an isolated pair of neutral Tc and I atoms, lowest electronic state found by scalar-relativistic r²SCAN -> highest occupied molecular orbital energy at a separation of 2.4 Å -4.21 eV
isolated neutral Cu–Xe diatomic system, in the lowest electronic state located by scalar-relativistic r²SCAN -> highest occupied molecular orbital energy at a separation of 2.2 Å -3.91 eV, highest occupied molecular orbital energy at a separation of 2.4 Å -4.11 eV, highest occupied molecular orbital energy at a separation of 2.6 Å -4.32 eV
amorphous In-Ga oxide (In:Ga = 1:2), O atom (bonded to 2 In and 2 Ga; 3.05 Å from the defect) at interstitial H (charge +1; as a hydroxyl; nearest metals Ga at 2.5 Å, Ga at 2.5 Å, Ga at 2.7 Å, Ga at 3.3 Å and Ga at 3.5 Å) by r²SCAN (remark: such values missed their lab check; a learned potential made the glass) -> C_Q(¹⁷O) -2.88 MHz, ηQ 0.78
amorphous ternary oxide containing gallium and zinc in a mole ratio of 1 to 5, O atom (bonded to 4 Zn; 3.35 Å from the defect) at an O vacancy (charge +2; the missing O was bonded to 1 Ga and 2 Zn; nearest metals Zn at 2.3 Å, Zn at 2.6 Å, Zn at 2.7 Å, Zn at 2.7 Å and Ga at 3.1 Å) by LAK on r²SCAN geometries (remark: such values missed their lab check; a learned potential made the glass; includes a lasting rearrangement of the glass) -> C_Q(¹⁷O) 2.38 MHz
adatom of S on the Se face of free-standing Janus 2H-WSSe monolayer by r²SCAN+rVV10 (remark: the same atoms are lower as another defect; such values missed their lab check) -> transition level ε(0/1-) measured from the VBM 2.13 eV, transition level ε(0/1-) measured down from the CBM -0.28 eV, absolute (0/-1) transition level (vacuum level = 0) -3.53 eV
an isolated pair of neutral Ge and Sr atoms, lowest electronic state found, spin-unrestricted by scalar-relativistic r²SCAN -> expectation value of the S² operator with the atoms 1.3 Å apart 0.00, expectation value of the S² operator with the atoms 1.4 Å apart 0.00, expectation value of the S² operator with the atoms 1.5 Å apart 0.00, expectation value of the S² operator with the atoms 1.6 Å apart 0.00, expectation value of the S² operator with the atoms 1.8 Å apart 0.00, expectation value of the S² operator with the atoms 2 Å apart 0.00
OH-covered Mo/N-terminated β-Mo2N(001) surface, cell cross-section 1.08 nm^2 by optB88-vdW//rev-vdW-DF2 (remark: not checked against measurements) -> ΔEf per adsorbate at 0.9 nm^-2 vs. H2O(g) and H2(g), mean -1.07 eV, ΔEf per adsorbate at 3.7 nm^-2 vs. H2O(g) and H2(g), mean -1.28 eV, ΔEf per adsorbate at 5.6 nm^-2 vs. H2O(g) and H2(g), mean -1.26 eV, ΔEf per adsorbate at 7.4 nm^-2 vs. H2O(g) and H2(g), mean -1.24 eV, ΔEf per adsorbate at 9.3 nm^-2 vs. H2O(g) and H2(g), mean -1.23 eV, ΔEf per adsorbate at 11.1 nm^-2 vs. H2O(g) and H2(g), mean -1.18 eV
O interstitial in amorphous InGaZnO4 (cooling rate 270 K/ps), at a site where it rests at charge 0 as a peroxide ion, with O bonded to Ga at 1.84 Å, Zn at 2.01 Å, and O bonded to In at 2.13 Å, Fermi level at the conduction band minimum, against ½O2 by HSE06 (relaxed in HSE06) (remark: a learned potential made the glass; not checked against measurements, and a related check on crystals missed; one site in one model; a lower form of another sort isn't counted) -> defect formation energy E^f[X^q] for q = -1 0.32 eV
CCHCHCCC* dissociation into CCHCHC* and C2* on the Al/Ir-terminated IrAl(110) surface by optB88-vdW//rev-vdW-DF2 (remark: the same calculation in rev-vdW-DF2 missed its lab check) -> Ea from the adsorbed reactant 1.81 eV
amorphous Al2O3 film surface with an areal OH density of 7.2/nm², reaction butanal → butanal* (bound by its C and its O), simulation cell cross-section 1.11 nm² by r²SCAN+rVV10 (remark: this method missed its lab check on barriers; includes a surface proton's move; one patch of a glass that a learned potential made; the slab has a lower form) -> transition-state energy relative to the adsorbed state 0.56 eV
hydroxylated (101) face of α-cristobalite SiO2 with 4.9 OH nm⁻² present as single silanols, band of the bend of CH bonded to two C and Hf (mixed with the C-C stretch of CH bonded to two C and Hf; the 3rd highest in wavenumber of 5 such; 2 modes per cell) at the reacting site after the step O-H* + Hf(MeCp)2Me(OMe) → O-Hf(MeCp)2(OMe)* + CH4, supercell cross-section 1.6 nm² by r²SCAN+rVV10 (remark: the product may have lower forms) -> contribution of the assigned motion to the band 47 %
gas-phase reaction Al(CH3CH(CH2)CH3)Br2 → AlHBr2 + CH3C(CH2)CH3 by CCSD(T)//PBE0-D3(BJ) (remark: the same calculation in ωB97M-V missed its lab check) -> reaction enthalpy ΔrH at T = 298 K 112.0 kJ mol⁻¹